GGA-PBE predicts that InGaBN3 [I4mm] has a volume of 10.5 Å³ per atom.
PW91 gives Ba2AlNbSe6 [#123] a computed band gap of 0.00 eV.
LDA (VWN) gives LaLuCO [R3m] (-1.5% uniaxial strain along [0001]) a computed band gap of 0.00 eV.
PET-MAD-S 1.6 (machine-learned potential) predicts that In2GaP2As [Imm2] has a formation energy of -0.41 eV per atom.
PBE+D3(BJ) predicts that AlBSb2 [P-3m1] has a density of states within about 0.2 eV of the Fermi level of 0.390 states/eV per atom.
PBE+U predicts that AgFeVO4 [Imma] has a lattice constant a of 5.991 Å, a lattice constant b of 6.592 Å and a lattice constant c of 8.783 Å.
LDA gives NaAu2N [#123] a volume of 20.1 Å³ per atom.
PET-OMat-S (machine-learned potential) gives TaNbC2 [P-6] (+1.5% uniaxial strain along [0001]) an energy relative to the unstrained cell of 4.275 meV/atom and a uniaxial stress, positive in tension of 7.305 GPa.
GGA-PBEsol gives HfZr3N4 [R-3m] (on the lattice of HfTi3N4) a density of states within about 0.2 eV of the Fermi level of 0.262 states/eV per atom.
vdW-DF-cx gives RuGa3 [#136] an electron effective mass of 0.65 electron masses.
GGA-PBE gives titanium nitride (TiN) [#194] (remark: doubtful) a mean Fermi velocity of 3.563 10⁵ m/s.
GGA-PBEsol gives Al2PSb [#160] (under biaxial strain of -1% in the (0001) plane) a lattice constant a of 4.065 Å, a lattice constant c of 20.35 Å, a density of 3.535 g/cm³, a mean distance to the nearest neighbour of 2.441 Å, a shortest distance from P to its first shell of neighbours of 2.370 Å and a longest distance from P to its first shell of neighbours of 2.446 Å.
PET-OMat-S (machine-learned potential) gives NiCu2Ru [#123] a formation energy of 0.29 eV per atom.
GGA-PBEsol gives CoNiCu [#107] (+1% [110] uniaxial strain) a volume of 10.7 Å³ per atom.
EAM (force field) gives CoNi2Cu2 [#160] (under biaxial strain of -1.5% in the (0001) plane) an energy relative to the unstrained cell of 5.827 meV/atom and a mean in-plane stress, positive in tension of -5.751 GPa.
SevenNet-0 (machine-learned potential) predicts that Ba4ZrSnO8 [#12] has a formation energy of -2.74 eV per atom.